Q: What does r2SCAN on r2SCAN+rVV10 geometries give for a free-standing (001) film of 6 cation layers cut from monoclinic (P21/c) HfO2 (2×1 cell, bare, doped with 1 Be for Hf and 1 O vacancy per 53 Å² cell, dopants in the outermost cation layer) (remark: not checked against measurements)?
A: The solution energy (taking up wurtzite BeO and giving off monoclinic HfO2) is 0.491 eV per Be and the change on doping in the vacuum-level step (face near the dopants minus far face) is -0.20 eV.